Computed values

formula; space group; case; theory; remark; computed bandgap energy [eV]
Sr2Bi3; Pnna, No. 52; -; HSE06; -; 0.00
Sc5NiAg4; P4/mmm; -; HSE06; -; 0.00
KZnInCl6; C2; -; HSE06; -; 5.17
AuCu2In4; -; thin (100)-oriented layer, about 11 Å thick (on the ordered crystal's own axes); HSE06; -; 0.00
Zr2NbAu; P4/mmm; (110) surface, 9.7 Å film; r2SCAN; -; 0.00
Tl2PdHgCl6(100); C2/m, No. 12; 10.3 Å film; HSE12s; -; 3.28
Co3Pt2Al; -; thin (110)-oriented layer, about 8 Å thick ({110} on the underlying tetragonal axes), with Mn for the outermost Al; HSE06; -; 0.00
NaMoF6; Fm-3m; (001) surface, 12.5 Å film; PBEsol; -; 0.00
DyCuOSe; P4/nmm, No. 129; -; r²SCAN+SOC; not the ground state; 0.00
ZrTiN; Pmn21; (100) surface, 6.3 Å film; PBEsol; -; 0.00
Sc5PdGa4(101); P4/mmm, No. 123; 13.0 Å film; HSE06; -; 0.00
CrNi5; P-62m, No. 189; -; HSE06; -; 0.00
Zr2CoGe; P2_1/m, No. 11; -; HISS; -; 0.00
YScGe4; P2/c, No. 13; -; LDA; -; 0.00
Sc2Se2Te; Immm, No. 71; -; HSE06; -; 1.45
ScCrAs2; R-3m, No. 166; -; mBEEF; -; 0.00
FePt2(001); I4/mmm, No. 139; 11.3 Å film; HSEsol; -; 0.00
WMoAl2N4; P3m1; (11-20) surface, 4.5 Å film; PBEsol; doubtful: the gap is so narrow that the bands may be crossed or inverted; 0.06
Mg4Ag3Ga; P4/mmm, No. 123; -; HSE06; -; 0.00
HfZrS6; -; sheet; rev-vdW-DF2; -; 1.17
TiW3N4; Imm2; (100) surface, 4.3 Å film; r2SCAN; -; 0.00
Cs2AsPS6; Imm2, No. 44; -; DSH; -; 3.99
Ca2ScBiO6(010); P2_1/c, No. 14; 5.8 Å film; HSE06; -; 3.08
Ti3In3Al2(10-10); P-62m, No. 189; 12.8 Å film; r2SCAN; -; 0.00